crystal, symmetry, case, theory, remark, energy difference ΔE with respect to the Cmcm phase [meV/atom]
tetragonal strontium metaplumbate (SrPbO3), #140, -, vdW-DF-cx, doubtful: it includes the strain energy of another functional's geometry, 45.11
orthorhombic caustic soda, -, started as P21/m, PBE0, doubtful: it includes the strain energy of another functional's geometry, 0.020
cubic perovskite strontium hafnium oxide, -, -, PBEsol, -, 39.55
orthorhombic sodium cuprate(III) (NaCuO2), #36, -, SevenNet-l3i5 (machine-learned potential), -, 50.69